Simulation summary

| Compound | Theory | Remark | Result |
|---|---|---|---|
| PdIn deposited on 3C-SiC(110) | r²SCAN with HSE06 band edges | this method failed its lab check | n-SBH 0.87 eV; p-SBH 1.35 eV |
| tantalum ditelluride (20-1)/scandium chloride (0001) | r²SCAN+rVV10 with HSE06 band edges | this method failed a lab check: a barrier's change between two metals on one substrate | n-SBH 1.16 eV; p-SBH 3.99 eV |
| VPt2 deposited on silicon(110) | r²SCAN with HSE06 band edges | this method failed its lab check | n-SBH 0.64 eV; p-SBH 0.48 eV |
| palladium monogermanide deposited on 6H-SiC(0001) | r²SCAN with HSE06 band edges | this method failed its lab check | n-SBH 1.30 eV; p-SBH 1.61 eV |
| HfNi2Ga deposited on Ga2AsSb(001) | r²SCAN with HSE06 band edges | this method failed its lab check | n-SBH 0.18 eV; p-SBH 0.23 eV |
| Im-3m Na(110) on I-42d ZnGeP2(100) | r²SCAN+rVV10 with HSE06 band edges | this method failed a lab check: a barrier's change between two metals on one substrate | n-SBH 0.82 eV; p-SBH 1.05 eV |
| P6/mmm AlB2(0001) on C2/m Ga4GeO8(20-1) | r²SCAN+rVV10 with HSE06 band edges | this method failed a lab check: a barrier's change between two metals on one substrate | n-SBH -0.36 eV; p-SBH 4.60 eV |
| tantalum nitride (110)/monolayer germanium selenide junction | r²SCAN+rVV10 with HSE06 band edges | the sheet didn't stay whole; this method failed a lab check: a barrier's change between two contacts, against spectra | n-SBH 1.274 eV; p-SBH 0.596 eV |
| Ru2Si deposited on diamond(110) | r²SCAN with HSE06 band edges | this method failed its lab check | n-SBH 4.59 eV; p-SBH 0.71 eV |
| VPd3 on GaN(10-10) | r²SCAN with HSE06 band edges | this method failed its lab check | n-SBH 0.91 eV; p-SBH 2.24 eV |
| Nb2AlC deposited on c-BN(110) | r²SCAN with HSE06 band edges | this method failed its lab check | n-SBH 3.09 eV; p-SBH 2.70 eV |
| tantalum(100)/trigonal silica(01-11) | r²SCAN+rVV10 with HSE06 band edges | this method failed a lab check: a barrier's change between two metals on one substrate | n-SBH 2.57 eV; p-SBH 5.29 eV |
| Ta(110) on LaOCl(001) (matlockite structure) | r²SCAN+rVV10 with HSE06 band edges | - | n-SBH 1.39 eV |
| trititanium aluminide (10-10)/boron arsenide (110) | r²SCAN+rVV10 with HSE06 band edges | this method failed a lab check: a barrier's change between two metals on one substrate | n-SBH 0.88 eV; p-SBH 0.88 eV |
| Pd2Ge deposited on zinc oxide (0001) | r²SCAN with HSE06 band edges | this method failed its lab check | n-SBH 0.18 eV; p-SBH 2.32 eV |
| tetragonal molybdenum dioxide (101)/BaAgSb(0001) | r²SCAN+rVV10 with HSE06 band edges | this method failed a lab check: a barrier's change between two metals on one substrate | n-SBH 0.83 eV; p-SBH -0.48 eV |